DFT results

r2SCAN run on alpha-quartz SiO2, oxygen self-interstitial, charge -2, C1 symmetry, local vibrational mode: the only one, mainly a stretch of Si-O, in a phonon gap (remark: its lab check passed, but had no case like this; may lie within the host's longitudinal optical band) finished: harmonic wavenumber = 897 cm-1, harmonic wavenumber (72-site cell, one k-point) = 927 cm-1, harmonic wavenumber (³⁰Si in place of ²⁸Si at a Si 1.67 Å from the defect's O) = 889 cm-1
r2SCAN+rVV10 run on otherwise H-terminated Si(111), band of the bend of SiH bonded to three Si (2 modes per cell) at the reacting site after the step PH3(g) → PH2* + H* (at two neighbouring top atoms (bare Si and bare Si)), 1.2 nm² cell (remark: the product may have lower forms) finished: harmonic wavenumber (intensity-weighted mean) = 627 cm-1, harmonic wavenumber with D in place of H = 468 cm-1